First-principles data

[DFT (LDA)] InGa2Sn (P4/nmm), (100) surface, 9.8 Å film: average DOS within approximately ±0.2 eV of the Fermi level = 0.508 states/eV per atom
[r2SCAN+SOC] tetragonal TiVGe (No. 129): average DOS within approximately ±0.2 eV of the Fermi level = 0.542 states/eV per atom
[HSEsol] orthorhombic TiSn2(010) surface (No. 70), d_slab = 7.3 Å: average DOS within approximately ±0.2 eV of the Fermi level = 0.488 states/eV per atom
[DFT (r2SCAN)] trigonal Mo2CoNi2Si4(11-20) surface (No. 164), d_slab = 3.8 Å: average DOS within approximately ±0.2 eV of the Fermi level = 0.767 states/eV per atom
[DFT-PBEsol] Hf4GaGeC2 (P-6m2), (11-20) surface, 4.9 Å film: average DOS within approximately ±0.2 eV of the Fermi level = 0.706 states/eV per atom
[DFT (LDA)] hexagonal La3Rh2NiSn3(10-10) surface (No. 189), d_slab = 19.4 Å: average DOS within approximately ±0.2 eV of the Fermi level = 0.622 states/eV per atom
[HISS] Mg2ZrRh (I4/mmm), (100) surface, 4.3 Å film: average DOS within approximately ±0.2 eV of the Fermi level = 0.612 states/eV per atom
[BEEF-vdW] tetragonal Au2CuIn(100) surface (No. 139), d_slab = 8.3 Å: average DOS within approximately ±0.2 eV of the Fermi level = 0.320 states/eV per atom
[hybrid DFT (HSE06)] PdNi2P, film with its surfaces parallel to the (010) planes, approximately 8 Å thick, indexed in the unit cell of the ordered structure: average DOS within approximately ±0.2 eV of the Fermi level = 0.323 states/eV per atom
[DFT-PBEsol] SrMgPd, (100) film, about 8 Å thick, with Ni for the outermost Pd: average DOS within approximately ±0.2 eV of the Fermi level = 0.463 states/eV per atom
[vdW-DF2] Mn3Ni (P63/mmc), (10-10) surface, 12.8 Å film: average DOS within approximately ±0.2 eV of the Fermi level = 0.869 states/eV per atom
[DFT (r2SCAN)] hexagonal ThCd2(10-11) surface (No. 191), d_slab = 13.3 Å (remark: doubtful): average DOS within approximately ±0.2 eV of the Fermi level = 0.758 states/eV per atom